- underdense amorphous InGaZnO$_{4}$ of density 5.53 g/cm³, In atom (bonded to 5 O; to 6 O without the defect; 2.41 Å from the defect) at an O vacancy (charge 0; the missing O was bonded to 3 In and 1 Ga; nearest metals In at 1.7 Å, Ga at 1.8 Å, In at 2.4 Å, In at 2.6 Å and Zn at 3.3 Å): LAK on r2SCAN geometries (remark: such values missed their lab check, which had only other elements; a learned potential made the glass) quadrupole coupling C_Q of ¹¹⁵In -198 MHz